DFT results

HSE06 hybrid DFT predicts that AgAuCa₂Pb₄ [No. 115] (remark: doubtful: it includes the strain energy of another functional's geometry) has a ΔH_mix relative to CaAgPb₂ (P4/nmm) and CaAuPb₂ (P4/nmm) of -3.797 meV per atom.